Calculated properties

Task: estimate the GLLB-SC result for BeCdO2 [I-42d] (under 1.5 GPa pressure).
Answer: calculated energy band gap 3.07 eV

Q: What does optPBE-vdW give for TaRh2 [Cmcm]?
A: The average volume per atom is 15.5 Å³ per atom.

Q: What does DFT (r2SCAN) give for Ag3F2H [P-3m1]?
A: The formation energy from the elements is -0.72 eV/atom.

Q: What does DFT (PBEsol) give for Ba2HfO6Ta [Fm-3m]?
A: The average volume per atom is 13.9 Å³ per atom.

Q: What does r2SCAN+SOC give for Ti2Al [P63/mmc]?
A: The calculated energy band gap is 0.00 eV.

Q: What does DFT (r2SCAN) give for CaGeO5Si [C2/c]?
A: The D_calc is 4.237 g/cm^3, the mean distance to the closest neighbouring atom is 1.753 Å, the cell parameter a is 6.482 Å, the b is 8.606 Å, the cell length c is 6.768 Å and the β (conventional cell) is 113.5 deg.

Task: estimate the hybrid DFT (HSE06) result for S3SeZn4 [P-4m2] (under 8 GPa pressure).
Answer: calculated energy band gap 3.34 eV

Q: What does HISS give for NaH3N3C3O3Cl [R3m] (-1.5% isotropic strain within the (0001) plane)?
A: The calculated energy band gap is 7.27 eV.

Task: estimate the MACE-MPA-0 (machine-learned potential) result for AgCa2CuLa2P4 [Cm] (remark: without LO-TO splitting).
Answer: highest-frequency Γ mode without LO–TO splitting 273 cm⁻¹

Task: estimate the hybrid DFT (HSE06) result for Cd3HgSe4Sn4 [P3m1] (remark: doubtful: the cells may differ in a second way, such as a distortion that only some of them made, so their differences needn't come from the stated change).
Answer: E_mix (ref. HgSnSe and CdSnSe, both P3m1) -22.21 meV per atom

Task: estimate the DFT (r2SCAN) result for CaGa2Li2Sc [P-3m1] (remark: without LO-TO splitting).
Answer: highest-frequency Γ mode without LO–TO splitting 408 cm⁻¹

Q: What does SCAN+rVV10 give for Si2Te [Cmcm] (under 8 GPa pressure)?
A: The average volume per atom is 22.4 Å³ per atom.